Calculated properties

| Compound | System | Theory | Remark | Cu 2p3/2 binding energy (referenced to the Fermi level, calibrated to one measured line) [eV] | Cu 2p3/2 BE shift from the substrate signal [eV] |
|---|---|---|---|---|---|
| clean Cu(110) surface | surface Cu atom (bonded to 7 Cu, and to N of the adsorbate; 0.1 Å above the adsorbate-free surface's top heavy atom; one of 2 alike) beside the adsorbed product of the step NH3 → NH2* + H* (NH3 dissociates at a bond to H), adsorbed at a surface density of 0.93 × 10¹⁴ per cm² | PBEsol ΔSCF on r2SCAN+rVV10 geometries | the product may have lower forms | 932.33 | -0.48 |